First-principles data

r2SCAN+rVV10 gives NEt3 adsorbed on hydroxylated monoclinic ZrO2(-111), with 4.5 bridging OH per nm² (coverage 0.75 per nm², intact) a shortest bond length between an N atom of the adsorbate and an Zr atom of the surface of 2.81 Å, a largest change in d(C–N) from the free to the adsorbed molecule of 0.020 Å, a largest change in d(C–H) from the free to the adsorbed molecule of -0.016 Å and a largest change in C–C bond distance upon adsorption of -0.010 Å.